Calculated properties

Compound	Symmetry	Theory	Result
ThLuS2	R-3m, #166	r²SCAN	shortest Lu–S bond length 2.67 Å; shortest Th–S bond length 2.91 Å
RuEuBa2O6	C2/m, #12	r²SCAN	shortest Ru–O bond length 1.95 Å; shortest Eu–O bond length 2.26 Å; shortest Ba–O bond length 2.86 Å
In2Sc2Ca	P4/mbm, #127	r²SCAN	nearest-neighbour spacing d(Sc–Sc) 2.99 Å; shortest Sc–In bond length 3.01 Å; nearest-neighbour spacing d(Ca–Ca) 3.23 Å
InPt6Co	P4/mmm, #123	r²SCAN	shortest Co–Pt bond length 2.73 Å; nearest-neighbour spacing d(Pt–Pt) 2.73 Å; shortest Pt–In bond length 2.78 Å
Cu2ICl3	Pm	r²SCAN+rVV10	shortest Cu–Cl bond length 2.28 Å; shortest Cu–I bond length 2.58 Å
TaGdRa2O6	Fm-3m, #225	r²SCAN	shortest Ta–O bond length 2.00 Å; shortest Gd–O bond length 2.29 Å; shortest Ra–O bond length 3.04 Å
OsYB2	Pnma, #62	r²SCAN	nearest-neighbour spacing d(B–B) 1.78 Å; shortest Os–B bond length 2.23 Å; shortest Y–B bond length 2.61 Å
RhTi3	Immm, #71	r²SCAN	shortest Ti–Rh bond length 2.66 Å
YDySm2N4	P2/m, #10	r²SCAN	shortest Dy–N bond length 2.46 Å; shortest Y–N bond length 2.47 Å; shortest Sm–N bond length 2.51 Å
Ca2Ag3Au4	Fmmm	r²SCAN	nearest-neighbour spacing d(Ag–Ag) 2.73 Å; nearest-neighbour spacing d(Au–Au) 2.78 Å; shortest Ca–Au bond length 3.03 Å
Co5RhIr6	Immm	r²SCAN	shortest Co–Ir bond length 2.57 Å; shortest Rh–Ir bond length 2.64 Å
NpKPo2	R-3m, #166	r²SCAN+rVV10	shortest Np–Po bond length 3.26 Å; shortest K–Po bond length 3.56 Å
Zn3TeO6	R3, #146	r²SCAN	shortest Te–O bond length 1.92 Å; shortest Zn–O bond length 1.99 Å
Pd7InP2	I4/mmm	r²SCAN	shortest Pd–P bond length 2.37 Å; shortest Pd–In bond length 2.81 Å
Au2PdAl	Cmcm	r²SCAN	shortest Pd–Al bond length 2.52 Å; shortest Au–Al bond length 2.64 Å
CdAtBr	P21/m, #11	r²SCAN+rVV10	shortest Cd–Br bond length 2.80 Å; shortest Cd–At bond length 3.02 Å
Sn6PdRh	C2/m, #12	r²SCAN	shortest Rh–Sn bond length 2.67 Å; shortest Pd–Sn bond length 2.70 Å
Pd15TaMg4	P4/mmm, #123	r²SCAN	nearest-neighbour spacing d(Pd–Pd) 2.74 Å; shortest Ta–Pd bond length 2.74 Å; shortest Mg–Pd bond length 2.77 Å
SnGa4Zn	P6/mmm, #191	r²SCAN	nearest-neighbour spacing d(Ga–Ga) 2.59 Å; shortest Zn–Ga bond length 2.96 Å; shortest Ga–Sn bond length 3.24 Å
PdAuAl	P-1	r²SCAN	shortest Au–Al bond length 2.57 Å; shortest Pd–Al bond length 2.58 Å
CrCuRbF6	C2, #5	r²SCAN+U	shortest Cu–F bond length 1.88 Å; shortest Cr–F bond length 1.89 Å; shortest Rb–F bond length 2.85 Å
Ti4Ir2N	Fd-3m	r²SCAN	shortest Ti–N bond length 2.15 Å; shortest Ti–Ir bond length 2.55 Å
AuCuCaSi2	I-4m2, #119	r²SCAN	nearest-neighbour spacing d(Si–Si) 2.33 Å; shortest Au–Si bond length 2.48 Å; shortest Cu–Si bond length 2.48 Å; shortest Ca–Si bond length 3.16 Å
GaPt2Mg4Si	P-6m2, #187	r²SCAN	shortest Pt–Ga bond length 2.49 Å; shortest Pt–Si bond length 2.49 Å; nearest-neighbour spacing d(Mg–Mg) 2.79 Å; shortest Mg–Pt bond length 2.84 Å